Computed values

With r²SCAN+rVV10, we obtain for NdTiTe3 (C2/m) (remark: 4f moments left out; the magnetic order is undecided) a magnetic moment of 0.0 Bohr magnetons per atom. With r²SCAN+rVV10, we obtain for MgTaSbO6 (P42nm) a magnetic moment of 0.0 Bohr magnetons per atom. With DFT-r2SCAN, we obtain for Mn3Fe3Si2B (P-62m) a magnetic moment of 1.8 Bohr magnetons per atom. With r²SCAN+rVV10, we obtain for Sc3Si4Bi3 (Pmmn) a magnetic moment of 0.0 Bohr magnetons per atom. Calculations on Ag3Sn6As (R3m) with DFT-r2SCAN yield a magnetic moment of 0.0 Bohr magnetons per atom. Calculations on Ag2ReCl6 (R-3) with r²SCAN+rVV10 yield a magnetic moment of 0.0 Bohr magnetons per atom. Calculations on NiGa2ZrN4 (Cm) with DFT-r2SCAN (remark: the magnetic order is undecided) yield a magnetic moment of 0.2 Bohr magnetons per atom. With r²SCAN+U, we obtain for NiZr2O5 (Cmcm) a magnetic moment of 0.0 Bohr magnetons per atom. Calculations on GeSb2Se7 (P-1) with r²SCAN+rVV10 yield a magnetic moment of 0.0 Bohr magnetons per atom. With LAK, we obtain for K4MgP2 (R-3m) a magnetic moment of 0.0 Bohr magnetons per atom. With DFT-r2SCAN, we obtain for MoTcP2 (Pmn21) a magnetic moment of 0.0 Bohr magnetons per atom. Calculations on Mn2VS4 (I4/mmm) with r²SCAN+rVV10 yield a magnetic moment of 0.0 Bohr magnetons per atom.